First-principles data

CH3F adsorbed on Si-terminated Mo3Si(110) was studied in optB88-vdW//rev-vdW-DF2 (remark: the same calculation in rev-vdW-DF2 missed its lab check), where its adsorption energy ΔE_ads (exothermic negative) equals -0.35 eV and its ΔEf (vs. CH4(g), HF(g), H2(g)) equals 0.72 eV. Within LC-ωPBE-D3(BJ)/SMD//B3LYP-D4 with no outer waters and a literature proton hydration energy, the reaction [Ir(OH)3(H2O)3]⁺(aq) ⇌ [Ir(OH)4(H2O)2](aq) + H⁺(aq) (remark: the same calculation in ωB97M-V/SMD missed its lab check; the method's mean absolute error on like measurements is 4.1 log units) is found to have a negative base-10 logarithm of the acid dissociation constant at 25 °C of 1.8. Within r2SCAN on HSE06 geometries, a vacancy of Al in α-Al2O3 (R-3c) (charge -1, spin 1, about C1 symmetry, nucleus: Al with 6 O at 1.76 to 2.08 Å, 1.94 Å from the atom with the most spin, mean of 2 alike) (remark: the isotropic part lacks core polarization) is found to have a ²⁷Al isotropic hyperfine coupling constant of -7.54 MHz and a ²⁷Al anisotropic hyperfine constant b (A∥ = a + 2b) of 0.53 MHz. the gas-phase oxidative addition RhCp + HI → RhHCpI was studied in CCSD(T)//ωB97X-D3(BJ) (remark: the same calculation in ωB97M-V missed its lab check on activation energies; its basis overbinds saddles with such heavy atoms, so the barrier is probably too low), where its transition-state enthalpy relative to the separated reactants at 298 K for the triplet pathway equals -78.5 kJ/mol. Within scalar-relativistic PBE0, an isolated system of one neutral cadmium atom and one neutral bismuth atom (lowest electronic state found, head-on collision, vs. center-of-mass energy) (remark: not checked against measurements; lacks spin-orbit coupling, which matters here) is found to have a distance of closest approach at 1 eV of 2.351 Å, a distance of closest approach at 3 eV of 2.114 Å, a distance of closest approach at 10 eV of 1.839 Å, a distance of closest approach at 30 eV of 1.574 Å and a distance of closest approach at 100 eV of 1.289 Å. a free pair of neutral aluminum atoms (lowest electronic state found, unrestricted calculation) was studied in scalar-relativistic r2SCAN, where its expectation value of the total spin-squared operator S² at r = 0.35 Å equals 0.36, its expectation value of the total spin-squared operator S² at r = 0.4 Å equals 0.60, its expectation value of the total spin-squared operator S² at r = 0.45 Å equals 0.62, its expectation value of the total spin-squared operator S² at r = 0.5 Å equals 0.00, its expectation value of the total spin-squared operator S² at r = 0.6 Å equals 0.00 and its expectation value of the total spin-squared operator S² at r = 0.7 Å equals 2.02. Within DD-PBE0, O-vacancy defect in a-In-Ga-Zn-O of metal composition In:Ga:Zn = 1:4:1 (atomic) (remark: a learned potential made the glass; not checked against measurements; in r2SCAN it would probably ionise first at most sites; a larger cell would probably lower r2SCAN's barrier at most sites) is found to have an inter-site standard deviation of the lowest single-step vacancy migration energy, charge 0 of 0.65 eV. The mean line of the regular O atoms 3 to 5.5 Å from the metal in the amorphous Al2O3 in a stack of amorphous Al2O3 between TiN(001) electrodes was studied in LAK ΔSCF on r2SCAN geometries (remark: one small model of the interface; the stack has a lower, rebuilt form; the oxide's binding energies are probably too high), where its EB(O 1s) relative to EF, calibrated to one measured peak equals 532.85 eV. Within rev-vdW-DF2//r2SCAN+rVV10, acetone adsorbed on α-quartz SiO2(0001) with 9.7 geminal silanols per nm² (intact molecule, surface coverage 0.70 nm^-2) (remark: the same calculation in r2SCAN+rVV10 missed its lab check) is found to have an adsorbate binding energy Eb (more negative = stronger binding) of -0.54 eV. Within r2SCAN+rVV10, a freestanding (011)-oriented HfO2 thin film 8 cation layers thick, cut from the ferroelectric orthorhombic Pca2_1 phase (polar axis: c, biaxial strain: +1.5%, adsorbates: none) (remark: not checked against measurements; it may have no barrier to the lower form; only metastable) is found to have a mean cation–O bond length for 2-coordinate O on the positively polarized surface of 2.00 Å, a mean Bader charge of 2-coordinate oxygen at the positively polarised face of -1.28 e, a mean cation–O bond length for 3-coordinate O on the positively polarized surface of 2.14 Å and a mean Bader charge of 3-coordinate oxygen at the positively polarised face of -1.33 e. A Ga atom (bonded to 4 O; 2.72 Å from the defect) at interstitial H (charge -1; as H on metal; nearest metals In at 1.7 Å, Ga at 2.7 Å, Zn at 3.0 Å, Zn at 3.3 Å and Ga at 3.5 Å) in low-density a-InGaZnO4 model with ρ = 5.24 g·cm⁻³ was studied in r2SCAN (remark: such values missed their lab check; a learned potential made the glass; usually not the lowest form at this charge), where its C_Q(⁷¹Ga) equals 14.9 MHz and its asymmetry parameter of the nuclear quadrupole interaction equals 0.70. Within HSE06 on r2SCAN geometries, a Ga atom (neighbours O at 1.86, 1.89, 1.95 and 2.11 Å; H at 1.70 Å; nearest metal Zn at 2.87 Å; 1.7 Å from the defect) at an O vacancy holding one H (charge -1; as H on metal; the missing O was bonded to 3 Ga and 1 Zn; nearest metals Ga at 2.0 Å, Ga at 2.2 Å, Ga at 2.4 Å, Zn at 2.4 Å and Ga at 3.0 Å) in amorphous InGaZnO_x (In/Ga/Zn molar ratio 1/3/2) (remark: such values missed their lab check; a learned potential made the glass; it may ionize in a larger cell; metals trap two of the electrons, and in HSE06 such forms are almost never as stable as charge +1; includes a lasting rearrangement of the glass) is found to have a C_Q(⁷¹Ga) of 9.1 MHz and an asymmetry parameter of the nuclear quadrupole interaction of 0.29. Within r2SCAN+rVV10, SiMe4 adsorbed on β-Si3N4(0001) with 6.0 OH and 6.0 NH per nm² (intact molecule, surface coverage 0.67 nm^-2) (remark: the surface is metastable, as it has a lower form) is found to have a surface preparation energy (distortion to the adsorption geometry) of 0.01 eV, an E(adsorbate in adsorbed geometry) − E(relaxed free adsorbate) of 0.00 eV, an interaction energy of the deformed adsorbate and surface of -0.39 eV and a dispersion component of the adsorption energy from the nonlocal correlation functional of -0.27 eV. gaseous TiF2(OH)2 (name: difluorodihydroxotitanium) was studied in ωB97X-D3(BJ), where its zero-point vibrational energy (ZPVE) equals 0.820 eV, its lowest vibrational frequency in the harmonic approximation equals 133 cm^-1 and its max. harmonic vib. freq. equals 3949 cm^-1. the surface reaction CH3CHCH_ads → CH3CCH_ads + H_ads on single-crystal Rh(211) was studied in optB88-vdW//rev-vdW-DF2 (remark: not checked against measurements), where its reaction energy with each species adsorbed separately equals -0.39 eV. gaseous HfMeF3 (name: trifluoro(methyl)hafnium) was studied in ωB97X-D3(BJ), where its Hf partial atomic charge (Hirshfeld) equals 0.97 e, its methyl ligand Hirshfeld charge q(Me) equals -0.16 e and its Hirshfeld charge per F atom equals -0.27 e.